Calculated properties

compound	space group	system	functional	remark	result
gaseous SnCl2(OtBu)⁻	-	singlet, anion of: (tert-butoxo)dichlorotin	ωB97X-D3(BJ)	-	zero-point energy correction 3.470 eV
bare Cu(111) surface	-	bis(ethylcyclopentadienyl)ruthenium adsorbed on a full inhibitor layer of hexanethiol (bound by HexSH → C6H13S* + ½ H2; 6.1 per nm²), surface cell area 1.48 nm²	r2SCAN+rVV10	-	nearest molecule-to-inhibitor H-H distance 2.25 angstrom; height of the precursor's Ru relative to the undisturbed layer's topmost non-H atom 4.0 angstrom; sum of the Bader net atomic charges over the adsorbed molecule 0.00 e
low quartz (SiO2)	-	oxygen–silicon divacancy (VO–VSi), q = +1, S = 1/2, approximately C1 symmetry	DD-PBE0 on HSE06 geometries	this charge is never the stable one	total net spin on oxygen atoms 1.00 electrons; total net spin on silicon atoms -0.01 electrons
monoclinic HfO2(-111) hydroxylated to 2.3 bridged and 2.3 terminal OH groups/nm²	-	Hf atom (in HfI3; bonded to 3 I, and to 3 O of the surface) of reacted HfI4 (split into HfI3 (on Hf and O) and I (on Hf)), areal coverage of 0.76 per square nanometer	PBEsol ΔSCF on r2SCAN+rVV10 geometries	its lab check passed, but had no case like this; its calibration, in a metal, may not carry over; other products may be lower; less sure for a transition metal in a compound	Hf 4f7/2 binding energy (referenced to the vacuum level of the adsorbate-free surface, calibrated to one measured line) 21.47 eV
N vacancy near the interface of Si3N4 deposited on the polar faces of Al0.25Ga0.75N	-	interface 2, Al0.25Ga0.75N (000-1) (N face)/amorphous Si3N4, d = 4.0 Å into the Si3N4, site bonded to 3 Si atoms	HSE	one site in one model; a metastable level; this method missed its lab check	Et − Ev (+2/+1), Al0.25Ga0.75N 1.46 eV; EC − Et (+2/+1, Al0.25Ga0.75N) 2.27 eV; trap energy ET − EV for the +2/+1 transition, with respect to the a-Si3N4 valence band 0.81 eV; (+2/+1) charge transition level below the CBM of amorphous Si3N4 3.64 eV
gas-phase reaction Al(EtCp)(CH3)2 → Al(cyclo[C(CH2CH2)CHCHCHCH])(CH3) + CH4	-	-	optB88-vdW//PBE0-D3(BJ)	the same calculation in ωB97M-V missed its lab check on main-group barriers	single-step activation enthalpy at 298 K 184.5 kJ mol⁻¹
aqueous H2O2 + Si(OH)3(OSiF(OH)2) reaction that gives SiF(OH)2(OOH) + Si(OH)4	-	purely implicit solvation in pure water, undissociated molecules at 1 M	PBE0-D3(BJ)/SMD//B3LYP-D4	checked against only a few measurements	Gibbs free energy of reaction at 25 °C 33.8 kJ mol⁻¹
I abstraction from adsorbed SiI2OC(CH3)(CHC(CH3)(O)), giving SiIOC(CH3)(CHC(CH3)(O))* + I*, on Co/Si-terminated CoSi(100)	-	-	RPBE//rev-vdW-DF2	an adsorbate has partly split; only an estimate, as no saddle converged	energy barrier for the surface reaction from the adsorbed initial state 0.03 eV
bilayer of α-In2Se3-type Ga2S3 (fourfold side down) with its upper layer shifted 7/12 of the cell's long diagonal from AbBcA AcCbA stacking	-	sites lettered from the bottom, anions in capitals, AbBcA BaAcB is at 1/3	r2SCAN+rVV10	not checked against measurements	energy relative to AbBcA BaAcB stacking 9.79 meV per unit cell; interlayer spacing d (between the facing atomic planes) 3.235 angstrom; change in electrostatic potential from the bottom vacuum to the top vacuum -3157.1 mV
a-Si3N4 surface bearing 4.3 NH2 groups and 4.3 NH groups per nm²	-	reaction RuCpEt(CO)2 → Ru(C5H5)Et(CO)* + CO (RuCpEt(CO)2 = dicarbonyl(cyclopentadienyl)(ethyl)ruthenium) at a full inhibitor layer of acetic acid (bound by AcOH + NH2* → C2H3O2* + NH3; 4.3 per nm²), less one molecule per cell,, surface cell area 1.16 nm²	r2SCAN+rVV10	not checked against measurements; its edge-sharing tetrahedra may be unusually reactive; one patch of a glass that a learned potential made; the separated products may be too high; the slab has a lower form	ΔEr for non-interacting reactants going to non-interacting products 1.25 eV
WCl6/NiAl(110) adsorption system with a bare substrate	-	intact molecule, surface coverage 1.08 nm^-2	r2SCAN+rVV10	partly dissociated, with a bond stretched by over 18%; at best metastable, as a reacted form is lower in r2SCAN+rVV10	shortest W_ads–Ni_surf bond distance 2.46 angstrom; shortest W_ads–Al_surf bond distance 3.04 angstrom; shortest Cl_ads–Al_surf bond distance 2.26 angstrom; shortest Cl_ads–Ni_surf bond distance 2.27 angstrom; largest Δd(W-Cl) on adsorption 0.437 angstrom
monoclinic ZrO2	P21/c	Ge on Zr's site, net spin 1 μB at charge +1 and 0 μB at charge 0	HSE	such values missed their lab check	1D effective phonon energy ħΩ, charge +1, +1/0 CCD 34 meV; reorganisation energy λ for q = 0, starting at the q = +1 equilibrium geometry 1.23 eV; Huang-Rhys parameter for charge state 0, from the relaxed geometry of charge state +1 28; 1D effective phonon energy ħΩ, charge 0, +1/0 CCD 39 meV; emission bandwidth at 0 K for electron capture by a center of charge +1 0.58 eV
amorphous In-Ga-Zn oxide (In:Ga:Zn = 5:1:6)	-	In atom (bonded to 5 O; 2.61 Å from the defect) at interstitial H (charge -1; as a hydroxyl; nearest metals Zn at 2.3 Å, In at 2.6 Å, In at 2.8 Å, Zn at 2.9 Å and In at 2.9 Å)	HSE06 on r2SCAN geometries	such values missed their lab check, which had only other elements; a learned potential made the glass; it may ionize in a larger cell; metals trap two of the electrons, and in HSE06 such forms are almost never as stable as charge +1	quadrupole coupling constant C_Q of ¹¹⁵In 232 MHz
bare W(110)	-	reacted HfCp2Cl2 (split into C10H9ClHf (on W), H (on W) and Cl (on W)), coverage 0.88 per nm²	r2SCAN on r2SCAN+rVV10 geometries	other products may be lower	electron work function (EWF) with adsorbate 3.26 eV
aqueous oxidation of the Si-Si bond of Si(OH)F-Si on an edge of a ten-atom cage cut from silicon and capped with H, as on a (100) face (a cluster model of silicon) by peracetic acid	-	stepwise oxidation mechanism, 3 additional explicit waters, etchant concentration 1 mol/L	PBE0-D3(BJ)/SMD//B3LYP-D4	this method missed its lab check	ΔG‡(25 °C, largest rise from reactants or any earlier minimum) 62.0 kJ mol⁻¹; per-bond log10 TST rate (rate in s⁻¹) for 1 M etchant at T = 25 °C 1.9
alpha-Al2O3	-	gallium substituting for aluminum (GaAl), charge -1, spin 1/2, about C3 symmetry, nucleus: Al with 6 O at 1.85 to 1.99 Å, 4.92 Å from the atom with the most spin, mean of 3 alike	HSE	this charge is never the stable one; the isotropic part lacks core polarization	²⁷Al isotropic hyperfine coupling constant 5.44 MHz; ²⁷Al dipolar hyperfine coupling b (A∥ = a_iso + 2b) 0.19 MHz
Si(100)-(2×1):H with one H per dimer atom	-	reaction H2 → H* + H* (opening one of the surface's Si-Si bonds), surface cell area 1.18 nm²	ωB97M-V//r2SCAN+rVV10	r2SCAN+rVV10 missed its lab check on barriers	ΔE‡ (from the adsorbed state) 2.72 eV; transition-state energy relative to the separated reactants 2.64 eV
rhombohedral Bi2Te3	R-3m	aluminum in an interstitial position (Al_i)	HSE	a lower state may be missing; this method missed its lab check	highest thermodynamically stable charge state 3 e; lowest charge state that is stable 0.00 e
ordered Sc0.125Al0.875N	Cm	iron substituting for scandium (FeSc), atomically ordered alloy	r²SCAN	-	number of singly occupied orbitals in the +3 charge state 2; number of singly occupied orbitals in the +1 charge state 4; number of singly occupied orbitals in the 0 charge state 5; number of singly occupied orbitals in the -1 charge state 4; on-site magnetic moment of Fe in the +3 charge state, integrated over the PAW sphere 1.69 μ_B; on-site magnetic moment of Fe in the +1 charge state, integrated over the PAW sphere 3.30 μ_B
fluorinated (111) surface of MgO bearing 13.1 bridging F per nm², following replacement of 6.6 O per nm² by 2 F apiece	-	0.92 nm² supercell	r2SCAN+rVV10	a rebuilt layer, which a real surface needn't reach	average Bader charge of added F bonded to 4 Mg, at least one of which lies more than 0.6 Å above it -0.93 e; mean fluorine–magnesium bond length for added fluorine that is 4-fold coordinated by magnesium and sits over 0.6 Å below at least one of those atoms 2.088 angstrom
reaction MoCl* + H* → Mo* + HCl* on Mo/Si-terminated tetragonal MoSi2(110)	-	-	harmonic transition-state theory on rev-vdW-DF2	this method missed its lab check on barriers	log10(k_rev/s⁻¹) at 300 °C, per site at unit coverages 10.6
the reaction AlBrCl3* → AlBrCl2* + Cl* on Al-terminated Al3Ta(110)	-	-	optB88-vdW//rev-vdW-DF2	the same calculation in rev-vdW-DF2 missed its lab check	energy barrier for the surface reaction from the adsorbed initial state 0.03 eV
rock salt Zn0.67Mg0.33O with Na on 4.17% of the cation sites and compensating vacancies on 2.08% of the O sites	-	stress-free, one quasi-random Zn30Mg16Na2O47 cell	DFT-LDA	the same calculation in r2SCAN+rVV10 missed its lab check	energy relative to the wurtzite-type (B4) structure 9.8 meV per formula unit
pristine (001) facet of C54-type TiSi2	-	C atom (in C2H5; bonded to 2 H and C, and to Si of the surface) of reacted GaEt3 (split into C4H10Ga (on Si and Ti) and C2H5 (on Si and Ti)), areal coverage of 0.64 per square nanometer	r2SCAN+rVV10	the thin slab distorts; the surface is metastable, as it has a lower form; other products may be lower	minimum bond distance r_min(C–H) 1.09 angstrom; maximum C–H bond length 1.10 angstrom; C-C bond distance 1.53 angstrom; distance from adsorbate C to the bonded surface Si atom 1.95 angstrom; vertical offset Δz from the highest non-H atom of the pre-adsorption surface 2.2 angstrom
the reaction IrO(CH2CHCH2)* → IrO* + CH2CHCH2* on Ir(111)	-	-	r2SCAN+rVV10//rev-vdW-DF2	this method puts whole depositions too far uphill	reaction energy relative to isolated adsorbed species, without coadsorbate interactions -0.73 eV
Si0.5Ge0.5(100), with OH on each dimer's Si and H on its Ge, on alternate sides of the row	-	etch step (*Ge)2(*GeH)Si(OH) + HF(g) + H2O(g) → (*Ge)2(*GeH)SiF + H2O(g) + H2O(g) (HF replacing OH, with H2O as the proton's relay), at the Si that starts bonded to O at 1.66, Ge at 2.39, Ge at 2.39 and Ge at 2.46 Å, whose 1.66 Å bond breaks, 1.22 nm² cell	HSE06-D3(BJ)//r2SCAN+rVV10	r2SCAN+rVV10 missed its lab check on barriers; one random arrangement of the alloy; the saddle covers only part of the step	intrinsic activation barrier (referenced to the adsorbed reactants) 0.67 eV; transition-state energy relative to the separated reactants -0.52 eV; E(TS) − E(adsorbed products) 0.55 eV; overall energy barrier (largest increase from any state to a subsequent one, including desorption) 0.86 eV
L12 Ir3Ti	Pm-3m	r2SCAN-optimized geometry	HSE	-	⟨vF⟩ 7.38 ×10⁵ m/s
second intermediate in the aqueous cleavage of the Ge-Ge bond of Ge(GeH3)(OH)2-GeH3 (a cluster model of germanium) by H3PO4	-	3 further explicit waters, etchant at 1 mol/L, associative path; at this point: with the bond broken and a new group on the center	ωB97M-V/SMD//B3LYP-D4	-	intrinsic atomic orbital partial charge on the central germanium atom 1.35 e; leaving Ge atom charge (IAO) -0.31 e
Pt vacancy in freestanding monolayer 1T-PtSe2	-	-	dielectric-dependent range-separated hybrid r2SCAN	an unsure charge correction; such values missed their lab check	(2-/-) defect level above the top of the valence band 2.64 eV; (2-/-) defect level below the bottom of the conduction band -0.17 eV; CTL (-1/-2) w.r.t. vacuum -3.80 eV
the reaction Al(C2H5)Cl2* → AlCl2* + C2H5* on Al/Rh-terminated RhAl(110)	-	-	RPBE//rev-vdW-DF2	this method puts whole depositions too far uphill	reaction energy relative to isolated adsorbed species, without coadsorbate interactions 0.02 eV
iodine-modified NiSi(010) (initially bare, 10.6 adsorbed I/nm², Pnma indexing with b as the smallest lattice constant)	-	reaction 1/2 I2(g) → I(surface), 1.13 nm² supercell	r2SCAN+rVV10	not checked against measurements; a rebuilt layer, which a real surface needn't reach; the starting surface has a lower form	mean energy of reaction for building up this coverage from zero -1.14 eV; interval-averaged reaction energy (coverage from 7.1/nm² to the current coverage) -0.26 eV
amorphous InGaZnO4 (cooled at 3 K/ps)	-	H atom (neighbours Zn at 1.70 Å (which has 4 O), Zn at 1.83 Å (5 O); nearest O at 2.48 and 2.57 Å) at interstitial H (charge 0; as H on metal; nearest metals Zn at 1.7 Å, Zn at 1.8 Å, Ga at 2.9 Å, Zn at 3.4 Å and Zn at 3.5 Å)	HSE06 on r2SCAN geometries	a learned potential made the glass; this form is never the stable one in HSE06	¹H isotropic hyperfine parameter a 779 MHz; ¹H hyperfine interaction along the principal axis of weakest coupling 778 MHz; principal value of A(¹H) with the second-largest magnitude 779 MHz; strongest principal hyperfine coupling to the hydrogen-1 nucleus 782 MHz